DFT results

wurtzite AlN [P63mc], Ca on Al's site next to Ti on Al's site, charge 0, atom: Ca with 4 N at 2.19 to 2.23 Å, part of the defect by PBEsol ΔSCF on r2SCAN geometries (remark: such values missed their lab check, which had only other elements) -> ΔEB(Ca 2p) relative to Ca_Al (q = -1) 0.67 eV
α-Al2O3 [R-3c], Ca on Al's site next to Ge on Al's site, charge 0, atom: Ca with 6 O at 2.07 to 2.33 Å, part of the defect by HSE06 ΔSCF on r2SCAN geometries (remark: such values missed their lab check, which had only other elements) -> ΔEB(Ca 2p) relative to Ca_Al (q = -1) 0.59 eV